Simulation summary

Crystal	Symmetry	System	Method	Remark	Result
HfTa5C4	C2/m	(100) surface, ending in Ta2C over HfTaC2	r²SCAN	-	Ta surface-atom displacement along the outward normal, referenced to the slab center -0.10 Å; C surface-atom displacement along the outward normal, referenced to the slab center 0.11 Å
Al$_{2}$GeN$_{4}$Zn (110)	I$\bar{4}$2m, No. 121	top layer N, then 2 Al, from the bulk band edges	r²SCAN	-	electron affinity (EA) 2.89 eV
Ag$_{2}$Ga$_{2}$SSe$_{3}$ (110)	C2, No. 5	top layer Ag, then Se, from the bulk band edges	HSE06	-	electron affinity (EA) 4.29 eV
AgHg2AlTe4	I-42m	(110) surface, ending in half a plane of Hg over Te, from the bulk band edges	r²SCAN+rVV10	-	electron affinity (EA) 4.71 eV
AgAlSeTe (101)	I2$_{1}$2$_{1}$2$_{1}$, No. 24	top layer Te, then Al, from the bulk band edges	HSE06	-	electron affinity (EA) 4.02 eV
SiC	-	P migration by the vacancy mechanism, 4H, on Si's site, paired with a vacancy of Si, charge -2, unpaired electrons: 1	RPA+ on r²SCAN's orbitals	The program warned of lost_moment; this method missed its lab check	(0 0 1) in-plane migration barrier 3.29 eV
Y3Al5O12	Ia-3d	Br migration by the interstitial mechanism, garnet, charge -1	r²SCAN	In r2SCAN a form with the displaced host atom further from the guest, or the host further rearranged, lies up to 0.9 eV below the lowest compact form	3D migration barrier 1.24 eV
Mg2Ni3O8	C2/m	(001) surface, ending in Mg over 2 O, from the bulk band edges	r²SCAN+U	-	ionization potential 6.62 eV